## reaction Ni(EtCp)2* → Ni(cyclo[C(CHCH3)CHCHCHCH])(EtCp)* + H* on Ni-terminated δ-Ni2Si(100) (axes b < a < c) precovered with 22.9 Ni per nm², slab area 1.57 × 10⁻¹⁴ cm² per cell
optB88-vdW//rev-vdW-DF2 results
remark: the same calculation in rev-vdW-DF2 missed its lab check on clean surfaces' barriers
activation barrier from the adsorbed reactant: 0.33 eV
energy of the transition state relative to the gas-phase reactant: -2.18 eV
energy of the transition state less that on the clean surface, both relative to the gas: -0.76 eV

## SiN* → N* + Si* on Rh(111)
optB88-vdW//rev-vdW-DF2 results
remark: the same calculation in rev-vdW-DF2 missed its lab check
activation barrier from the adsorbed reactant: 0.31 eV